Crystal & Space group & System & Functional & Remark & Heat of formation [eV per atom] \\
\hline
Y3MnO & P4/mbm & - & HSE06 hybrid DFT & doubtful: it includes the strain energy of another functional's geometry & -1.2 \\
monoclinic Nb2V2Pt & Pm & Pm order with 55% unlike pairs & revTPSS & doubtful: it includes the strain energy of another functional's geometry & -0.2 \\
trigonal ordered Ta0.5Nb0.5N & P-3m1 & - & PET-MAD-S 1.6 (machine-learned potential) & - & -1.1 \\
rhombohedral B3Al5As3Sb5 & R3m & - & SOGGA & doubtful: it includes the strain energy of another functional's geometry & 0.2 \\